Simulation summary

At the PBE level, a neutral In vacancy (site 4 of 4) in In4Ga2P3As3 (space group P1) (24-atom cell) (remark: doubtful: the moment doesn't fit the electron count, so bands are partly filled on this k-mesh) shows a total spin moment per cell of 0.525 μB and a largest on-site spin moment of 0.114 μB.
According to PBE0, a Cd substitutional on Na (Cd_Na) (4-fold site) in PbNa6O5 (space group I4mm) (16.7% Cd-doped) (remark: doubtful) has a total spin moment per cell of 0.407 μB and a largest on-site spin moment of 0.092 μB.